low-cristobalite SiO2 (101) facet terminated by single silanols at 4.9/nm², N atom (in C6H20HfN3O3Sn; bonded to 2 C, Sn and Hf) of the adsorbed product of the step Sn-O-H* + Hf(NMe2)4 → Sn-O-Hf(NMe2)3* + HNMe2 (earlier: SnCl4 binds at O-H and loses Cl as HCl, then H2O replaces the grafted group's Cl with OH, releasing HCl (three times)), coverage 0.61 per nm²
functional: r2SCAN ΔSCF on r2SCAN+rVV10 geometries
remark: not checked against measurements; the product may have lower forms
shift of the nitrogen 1s binding energy from that of nitrogen bonded to 2 C and one Hf in tetrakis(dimethylamino)hafnium vapour: 1.59 eV
initial-state N 1s binding energy shift (vs. N bound to 2 C and Hf in gaseous TDMAH): 2.28 eV
core-hole screening contribution to the N 1s core-level shift with respect to N bound to 2 C and Hf in gas-phase TDMAH: -0.69 eV

β-Si3N4 (0001) facet functionalized with NH2 at 6.0/nm² and NH at 6.0/nm², N atom (in H4NSi; bonded to 2 H and Si; accepting an H bond from N) of the adsorbed product of the step N-SiH2I* + NH3 → N-SiH2(NH2)* + HI (earlier: SiH2I2 binds at N-H and loses I as HI), coverage 0.67 per nm²
functional: PBEsol ΔSCF on r2SCAN+rVV10 geometries
remark: not checked against measurements; the product may have lower forms
N 1s binding energy shift relative to N bonded to 3 H in gas-phase NH3: -2.28 eV

hydroxylated (-111) surface of monoclinic HfO2 with 2.3 terminal and 2.3 bridging OH groups per nm², N atom (bonded to N and O) of intact adsorbed N2O, coverage 0.76 per nm²
functional: PBEsol ΔSCF on r2SCAN+rVV10 geometries
remark: not checked against measurements; less sure, as electrons probably drifted into a level that the hole pulls down
core-level N 1s binding-energy shift (relative to N bonded to N and O in gaseous N2O): -1.94 eV

Ru(0001), with a quarter layer of O in hcp hollows (2×2), N atom (in H3N2; bonded to H and N, and to 2 Ru of the surface) of the adsorbed product of the step N2H4 → NHNH2* + H* (N2H4 dissociates at a bond to H), coverage 0.99 per nm²
functional: r2SCAN ΔSCF on r2SCAN+rVV10 geometries
remark: not checked against measurements; the product may have lower forms
N 1s XPS chemical shift vs. N bonded to 2 H and N in N2H4 vapor with the adsorbate-free substrate's work function added: -1.43 eV
initial-state contribution to the N 1s core-level shift relative to N bonded to 2 H and N in gas-phase N2H4 (work function of the adsorbate-free surface added): 2.93 eV
core-hole relaxation part of the work-function-corrected ΔEB(N 1s) w.r.t. N attached to 2 H and N in gas-phase N2H4 (adsorbate-free surface's φ added): -4.36 eV

bare (110)-oriented molybdenum surface, N atom (bonded to H, C and N, and to Mo of the surface) of intact adsorbed benzotriazole, coverage 0.89 per nm²
functional: r2SCAN ΔSCF on r2SCAN+rVV10 geometries
remark: not checked against measurements
core-level N 1s binding-energy shift (relative to N bonded to H, C and N in gaseous benzotriazole, after adding the adsorbate-free surface's work function): -1.74 eV
initial-state part of the N 1s shift (relative to N bonded to H, C and N in gaseous benzotriazole, after adding the adsorbate-free surface's work function): 1.06 eV
final-state (screening) part of the N 1s shift (relative to N bonded to H, C and N in gaseous benzotriazole, after adding the adsorbate-free surface's work function): -2.80 eV

SiO2 film on Si3N4, N atom (bonded to 3 Si at 1.69 to 1.75 Å; 2.7 Å from the defect's centre; 6.5 Å into the amorphous Si3N4 from the interface) at an N vacancy (charge -2; spin moment 1 μB; 4.6 Å into the amorphous Si3N4 from the interface) in a stack
functional: r2SCAN ΔSCF on HSE06 geometries
remark: atoms' shifts narrowly missed their lab check; one small model of the interface; the mean of any spin-split line; atoms move off their sites
core-level shift (CLS) of N 1s from its mean binding energy inside the pristine (defect-free) amorphous Si3N4: -1.95 eV

GaN(0001), with three F for every four top Ga atoms, surface N atom (bonded to 4 Ga; 2.3 Å below the surface's top heavy atom; one of 7 alike)
functional: HSE06 ΔSCF on r2SCAN+rVV10 geometries
remark: its lab check passed, but had no case like this; the slab has an unscreened polarization field; the slab's own field lowers the top's lines by roughly 0.2 eV against the substrate's
N 1s CLS relative to the substrate component: 0.07 eV

wurtzite AlN in P63mc, C on N's site next to a vacancy of N, charge +2, atom: N with 5 Al at 1.93 to 2.20 Å, 4.8 Å from the defect
functional: HSE06 ΔSCF on r2SCAN geometries
remark: such values missed their lab check
N 1s core-level binding energy shift from the defect-free crystal: 1.41 eV

bare Si(100) p(2×2) surface with tilted dimers, N atom (in NH2; bonded to 2 H, and to Si of the surface; one of 2 alike) of reacted N2H4 (split into 2 × NH2 (on Si)), coverage 0.85 per nm²
functional: PBEsol ΔSCF on r2SCAN+rVV10 geometries
remark: not checked against measurements; other products may be lower
N 1s core-level shift (CLS) from the line of N with bonds to 2 H and to N in gas-phase N2H4: -2.78 eV

Si3N4-on-silicon system with (111) substrate orientation, N atom (bonded to 2 Si at 1.63 to 1.64 Å with an angle of 144°; 2.7 Å into the amorphous Si3N4 from the interface) in a stack
functional: PBEsol ΔSCF on HSE06 geometries
remark: atoms' shifts narrowly missed their lab check; one small model of the interface
N 1s BE shift (reference: mean peak position inside the amorphous Si3N4 film): -2.16 eV
N 1s binding energy shift without final-state screening, measured from the average line inside the amorphous Si3N4: -1.80 eV
final-state contribution to the N 1s core-level shift relative to the mean line inside the amorphous Si3N4: -0.36 eV

TiN(111) with a complete O monolayer at the would-be N positions and 1/3 ML of H bound to O, N atom (in C2H7N, which has no bond to the surface; bonded to H and 2 C) of reacted Sn(NMe2)4 (split into C6H20N3Sn (with H2 from the slab, with no bond to the surface) and C2H7N (with H from the slab, with no bond to the surface)), coverage 1.08 per nm²
functional: RPBE ΔSCF on r2SCAN+rVV10 geometries
remark: not checked against measurements; an idealized termination; other products may be lower; the hole is probably overscreened in this small cell
ΔBE(N 1s) relative to N bound to 2 C and Sn in TDMASn vapor after adding the pre-adsorption work function φ: -0.23 eV

bare (111)-oriented copper surface, N atom (bonded to C and N, and to Cu of the surface) of intact adsorbed 1,2,4-triazole, coverage 1.14 per nm²
functional: PBEsol ΔSCF on r2SCAN+rVV10 geometries
remark: not checked against measurements
core-level N 1s binding-energy shift (relative to N bonded to C and N in gaseous triazole, after adding the adsorbate-free surface's work function): -0.66 eV

pristine surface of amorphous InGaZnO4, N atom (bonded to H and 2 C, and to Zn of the surface; donating an H bond to O) of intact adsorbed HNMe2, coverage 0.86 per nm²
functional: r2SCAN ΔSCF on r2SCAN+rVV10 geometries
remark: not checked against measurements; one small patch, and a learned potential made the glass
core-level N 1s binding-energy shift (relative to N bonded to H and 2 C in gaseous HNMe2): 1.25 eV
initial-state part of the N 1s shift (relative to N bonded to H and 2 C in gaseous HNMe2): 2.96 eV
final-state (screening) part of the N 1s shift (relative to N bonded to H and 2 C in gaseous HNMe2): -1.71 eV